Simulation summary

α-cristobalite SiO2(101) with 4.9 Si-CH3 per nm², band of the symmetric C-H stretch of CH3 bonded to Si (8 modes per cell), 1.6 nm² cell / r2SCAN+rVV10 (remark: not checked against measurements) / infrared intensity (per cell, field normal to the surface) 11 km/mol